Compound & Space group & Theory & Remark & Result \\
\hline
Pm5SmN6 & C2/m & r²SCAN shifted to the HSE06 gap & - & refractive index at long wavelengths 3.67; electronic permittivity 13.5; refractive index at 589 nm 2.72; birefringence at long wavelengths 0.001; birefringence at 589 nm 0.004; onset of direct absorption at 1 per μm 0.80 eV \\
C$_{22}$H$_{20}$Ag$_{2}$F$_{6}$N$_{4}$O$_{6}$S$_{2}$ & P-1, #2 & r²SCAN+rVV10 & - & shear modulus 6.8 GPa; Young's modulus 18.0 GPa; Poisson ratio 0.32; density 2.20 g/cm³; hydrostatic bulk modulus 15.1 GPa; universal anisotropy index 1.8 \\
Nb$_{4}$VIr$_{5}$ & P4/mmm, #123 & r2SCAN & - & electrons per atom (filled shells, Nb 4d) 4.2; band centre from the Fermi level (filled shells, Nb 4d) -2.69 eV; electrons per atom (filled shells, V 3d) 3.8; band centre from the Fermi level (filled shells, V 3d) -2.60 eV; electrons per atom (filled shells, Ir 5d) 7.9; band centre from the Fermi level (filled shells, Ir 5d) -3.33 eV \\
Sr$_{4}$SbBr$_{5}$ & Immm, #71 & r²SCAN+rVV10 & - & field gradient Vzz (Sb) 7.09 ×10²¹ V/m²; field gradient's asymmetry (Sb) 0.43; quadrupole coupling size (Sb) 93.1 MHz; highest NQR line (Sb) 27.0 MHz \\
Li$_{3}$B$_{7}$O$_{12}$ & P-1, #2 & r2SCAN & - & formation energy -2.6 eV/atom \\
ScTiCo$_{2}$ & Fm-3m, #225 & r2SCAN & metallic, and in good metals electrons carry most of the heat & bulk over shear modulus 1.66; longitudinal sound speed 6.18 km/s; transverse sound speed 3.57 km/s; mean sound speed 3.96 km/s; Debye temperature 485 K; minimum lattice thermal conductivity 1.3 W/(m K) \\
C$_{10}$H$_{16}$O$_{5}$ & P1, #1 & r²SCAN+rVV10 & - & electron effective mass 1.20 m_e \\
LaZrPd$_{2}$ & P4/mmm, #123 & r2SCAN & - & colour CIELAB (L*) 75; colour CIELAB (a*) 0.00; colour CIELAB (b*) 6; colour CIELAB (C*) 6 \\